Within harmonic transition-state theory on RPBE//rev-vdW-DF2, the reaction Co(iPr-amd)2* → Co(iPr-amd)* + iPr-amd* on Si-terminated CoSi2(111) precovered with 2.0 N(CH3)2 per nm² (1.49 nm² cell, iPr-amd: N,N'-diisopropylacetamidinate) (remark: a lower path may have been missed; only an estimate, as no saddle converged; may be too fast, as any rise to the separated fragments isn't counted; may be bound too weakly, as this method favours another spin; the reactant is unbound in this method, so this means little) is found to have a log10 of the forward rate constant in s⁻¹ (200 °C) of -17.3, a log10 of the forward rate constant in s⁻¹ (300 °C) of -12.6 and a log10 of the forward rate constant in s⁻¹ (400 °C) of -9.2.
Within r²SCAN+rVV10, a C atom (in a molecule with no bond to the surface; bonded to H and 2 C; one of 2 alike) of intact adsorbed Pd(acac)2 on α-cristobalite SiO2 (101) with silanol number αOH = 4.9 nm⁻² (single silanols) (adsorbed at a surface density of 0.61 × 10¹⁴ per cm²) is found to have a bond length C-H of 1.08 Å, a shortest bond length C-C of 1.39 Å, a longest bond length C-C of 1.40 Å and a height above the adsorbate-free surface's top heavy atom of 1.9 Å.
Interstitial In in zinc-blende AlAs (F-43m) (in the lowest form on its migration path) was studied in DFT (r2SCAN) (remark: a rival form or path lies close; not checked against measurements), where its relaxation volume (charge +3, Fermi level at the valence band top) equals 25.8 Å³ and its relaxation volume (charge +3, Fermi level at the conduction band bottom) equals 16.3 Å³.
The reaction As-Se + HCl → As-Cl + H-Se of one molecule with one As-Se bond in amorphous-phase As2Se3 (one bond selected for low ETS, r = 2.42 Å, CN(attacked As) = 3 Se, CN(leaving Se) = 2 As, θ(As–Se–As) = 105°) was studied in r²SCAN+rVV10 (remark: this method missed its lab check on reaction energies; a learned potential made the glass; the attacked bond doesn't fully break), where its reaction energy (from the free gas and the empty glass, negative if favourable) equals 0.07 eV.
A Be(Si)-Ga(Si) pair in 4H-carborundum (4H polytype, charge 0, spin 1/2, on the hexagonal site of Si and the hexagonal site of Si, about C1 symmetry, nucleus: C with 3 Si at 1.85 to 1.87 Å and 1 Be at 1.89 Å, with the most spin) was studied in r²SCAN on HSE06 geometries (remark: not fully relaxed; probably depends on the cell's size), where its net spin on the atom (in its Voronoi cell) equals 0.122 electrons.
The reaction GeH4(g) → GeH3* + H* (dissociative adsorption; GeH3 goes to the N atom and H to the Ga atom) at two top atoms that face each other across a trough (bare Ga and bare N) on clean GaN(10-10) surface (1.32 nm² surface cell) was studied in r²SCAN+rVV10, where its length of the new Ge-N bond in the product equals 1.89 Å and its length of the new H-Ga bond in the product equals 1.57 Å.
Within PBEsol on HSE06 geometries, Mg on Al's site next to Zn on Al's site in wurtzite AlN (P63mc) (charge +1, spin 3/2, about C1 symmetry, nucleus: Mg with 4 N at 1.98 to 2.25 Å, part of the defect, 2.25 Å from the atom with the most spin) (remark: the ground state is unsure) is found to have a quadrupole coupling eQVzz/h of ²⁵Mg of 14.0 MHz and a net spin on the atom (in its Voronoi cell) of 0.032 electrons.
Within DFT (r2SCAN), interstitial H in α-quartz GeO2 (P3121) (charge +1, C1 symmetry, atom: the defect's H, with 1 O as neighbours) is found to have a distance H···O (to the nearest acceptor that the O-H faces) of 2 Å, a distance O···O (to the nearest acceptor that the O-H faces) of 2.99 Å and an angle O-H···O (to the nearest acceptor that the O-H faces) of 178 degrees.